MnFe2Sn3 (Cmmm) by PET-OMat-S (machine-learned potential) (remark: without LO-TO splitting) => highest-frequency Γ mode without LO–TO splitting 244 cm-1
tetragonal Ba2AuAg3Ge4 (P-4m2, No. 115), at a pressure of 3 GPa by LDA => calculated energy band gap 0.00 eV
monoclinic Ag2HgSnS2Se2 (Cm, No. 8) by B3PW91 (remark: doubtful) => optical transition energy (median) 5.067 eV
C10H4Cl5NO2S (P-1), -3% uniaxial strain along [001] by PBEsol+D3(BJ) => electron band mass 3.88 m_0
rhombohedral Al7PBi2Sb4 (R3m, No. 160) by r²SCAN => crystal density 4.623 g/cc, average nearest-neighbour interatomic distance 2.624 Å, lattice constant a 4.337 Å, unit-cell edge length c 74.41 Å, mean distance d_avg of the 4 nearest atoms from the Bi site 2.706 Å
Sr3Bi2O8 (R-3m), on the lattice of Sr3V2O8 by evGW0@PBEsol => calculated energy band gap 3.32 eV
cubic Pd2Si3Ge (Pn-3m, No. 224) by HSE => calculated energy band gap 0.00 eV
CuCo5 (Cmmm), +2.25% biaxial strain in the (100) plane by HSE03 => net magnetization 1.61 μB/atom
tetragonal HgCdTe2 (P-4m2, No. 115) by MACE-MPA-0 (machine-learned potential) => incompressibility 35 GPa
trigonal Rh3Zn2Sb (P-3m1, No. 164), uniaxially strained by -2.4% along [11-20] by GGA-PBEsol (remark: doubtful: the k-mesh, or the interpolation on it, may be too coarse) => axial stress under uniaxial loading (tensile positive) -0.211 GPa
tetragonal TaMn3Pd12 (P4/mmm, No. 123) by SevenNet-0 (machine-learned potential) => Hill shear modulus 39.83 GPa, isotropic Young's modulus in the Voigt–Reuss–Hill (VRH) scheme 108.0 GPa, stiffness matrix element C11 159.3 GPa, stiffness matrix element C12 113.2 GPa, stiffness matrix element C13 108.6 GPa, stiffness matrix element C33 145.0 GPa
cubic Hf6InBi (Pm-3, No. 200), constrained to the Ti6InBi lattice by GGA-PBEsol => calculated energy band gap 0.00 eV